First-principles data

Calculations on substoichiometric polar Pca2_1 ZrO2 with uncompensated oxygen vacancies occupying 3.12% of the O sublattice (sharing the in-plane lattice of the polar phase's (111) film at +2% biaxial strain, in the orientation where its own energy is lowest, Zr32O62 computational cell) with r2SCAN (remark: not checked against measurements) yield a shortest edge of the pseudocubic cell of 5.112 Å, a middle edge of the pseudocubic cell of 5.116 Å and a longest edge of the pseudocubic cell of 5.329 Å.